DFT results

Measurements on SnS (Pnma) find a longitudinal speed of sound of 3715 m/s (ultrasonic pulse echo) and a transverse speed of sound of 1.701 km/s (ultrasonic pulse echo). Measurements on SnS (phase not stated) find a Debye temperature of 270 K (80 K).
Task: estimate the GGA-PBEsol result for rock-salt SnS.
Answer: longitudinal wave velocity of the polycrystalline aggregate 4.457 km s⁻¹, transverse wave speed cT in a polycrystalline solid 2.509 km s⁻¹ and ΘD (elastic) 289.3 K

Q: What does DFT-LDA give for ordered Si₀.₅Ge₀.₅ in P6₃/mmc, #194?
A: The longitudinal wave velocity of the polycrystalline aggregate is 5.122 km s⁻¹, the transverse wave speed cT in a polycrystalline solid is 2.571 km s⁻¹ and the ΘD (elastic) is 332.4 K.

In the lab, unstrained HgS (cinnabar, P3121) shows a longitudinal speed of sound of 2.4 km/s and a transverse speed of sound of 1.27 km/s. In the lab, unstrained HgS (phase not stated) shows a Debye temperature of 152 K (calorimetric, extrapolated to 0 K).
Q: What does GGA-PBEsol give for zinc-blende HgS (on the lattice of CdS)?
A: The longitudinal wave velocity of the polycrystalline aggregate is 3.386 km s⁻¹, the transverse wave speed cT in a polycrystalline solid is 1.282 km s⁻¹ and the ΘD (elastic) is 148.8 K.

Task: estimate the PET-OMAD-S (machine-learned potential) result for Ta₆AlSb in Pm3̄, #200.
Answer: longitudinal wave velocity of the polycrystalline aggregate 4.426 km s⁻¹, transverse wave speed cT in a polycrystalline solid 2.342 km s⁻¹ and ΘD (elastic) 299.9 K

Q: What does SevenNet-l3i5 (machine-learned potential) give for Ba₂TiSnO₆ in Fm3̄m, #225?
A: The longitudinal wave velocity of the polycrystalline aggregate is 6.519 km s⁻¹, the transverse wave speed cT in a polycrystalline solid is 3.794 km s⁻¹ and the ΘD (elastic) is 521.3 K.

Experiment gives Sb (R-3m) a transverse speed of sound of 1800 m/s, or 1.8 km/s (295 K) and a Debye temperature of 204 K (calorimetric, heat capacity fit). Experiment gives Sb (α-As type, R-3m) a longitudinal speed of sound of 3140 m/s.
Task: estimate the PET-OMAD-S (machine-learned potential) result for simple cubic Sb.
Answer: longitudinal wave velocity of the polycrystalline aggregate 3.818 km s⁻¹, transverse wave speed cT in a polycrystalline solid 2.089 km s⁻¹ and ΘD (elastic) 226.6 K

Task: estimate the MACE-MPA-0+D3(BJ) (machine-learned potential) result for ordered Ge₀.₅Si₀.₅O₂ in F4̄3m, #216.
Answer: longitudinal wave velocity of the polycrystalline aggregate 8.825 km s⁻¹, transverse wave speed cT in a polycrystalline solid 4.189 km s⁻¹ and ΘD (elastic) 525.3 K

Task: estimate the RPBE result for PtAu in P6̄m2, #187.
Answer: longitudinal wave velocity of the polycrystalline aggregate 3.604 km s⁻¹, transverse wave speed cT in a polycrystalline solid 1.635 km s⁻¹ and ΘD (elastic) 212.7 K

Task: estimate the GGA-PBEsol result for NbZn₂ in Fd3̄m, #227.
Answer: longitudinal wave velocity of the polycrystalline aggregate 5.801 km s⁻¹, transverse wave speed cT in a polycrystalline solid 3.349 km s⁻¹ and ΘD (elastic) 454.5 K

Experiment gives unstrained ZrV2 (Laves phase, Fd-3m) a Debye temperature of 219 K (calorimetric).
Q: What does SevenNet-0 (machine-learned potential) give for ZrV₂ in Fd3̄m, #227 (on the lattice of ZrFe2)?
A: The longitudinal wave velocity of the polycrystalline aggregate is 5.812 km s⁻¹, the transverse wave speed cT in a polycrystalline solid is 1.579 km s⁻¹ and the ΘD (elastic) is 219.4 K.

Task: estimate the CHGNet 0.3.0 (machine-learned potential) result for YHg in Pm3̄m, #221 (on the lattice of YZn).
Answer: longitudinal wave velocity of the polycrystalline aggregate 3.785 km s⁻¹, transverse wave speed cT in a polycrystalline solid 1.143 km s⁻¹ and ΘD (elastic) 136.2 K

Q: What does MACE-MPA-0 (machine-learned potential) give for Ba₂TiReO₆ in Fm3̄m, #225?
A: The longitudinal wave velocity of the polycrystalline aggregate is 5.958 km s⁻¹, the transverse wave speed cT in a polycrystalline solid is 3.204 km s⁻¹ and the ΘD (elastic) is 447.6 K.

Task: estimate the GFN1-xTB (tight binding) result for SnSi₂N₄ in Imma, #74.
Answer: longitudinal wave velocity of the polycrystalline aggregate 8.682 km s⁻¹, transverse wave speed cT in a polycrystalline solid 5.303 km s⁻¹ and ΘD (elastic) 818.8 K

Task: estimate the MACE-MPA-0 (machine-learned potential) result for MgSnO₃ in Pm3̄m, #221.
Answer: longitudinal wave velocity of the polycrystalline aggregate 7.472 km s⁻¹, transverse wave speed cT in a polycrystalline solid 4.080 km s⁻¹ and ΘD (elastic) 575.9 K

Measurements on CdO (Fm-3m) find a Debye temperature of 450 K.
Task: estimate the DFT-LDA result for rock-salt CdO.
Answer: longitudinal wave velocity of the polycrystalline aggregate 5.212 km s⁻¹, transverse wave speed cT in a polycrystalline solid 2.446 km s⁻¹ and ΘD (elastic) 354.0 K

Q: What does PET-OMat-S (machine-learned potential) give for CoCu2 in Fm-3m?
A: The longitudinal wave velocity of the polycrystalline aggregate is 4.058 km s⁻¹, the transverse wave speed cT in a polycrystalline solid is 1.223 km s⁻¹ and the ΘD (elastic) is 172.8 K.